Computed values

formula, space group, method, remark, energy relative to the composition-weighted average of Rb2CdZrO4 and Cs2CdZrO4 in their I-4 forms [meV/atom]
CsRbCdZrO4, #82, optB88-vdW, doubtful: the cell and its end members may not have kept one structure, 14.61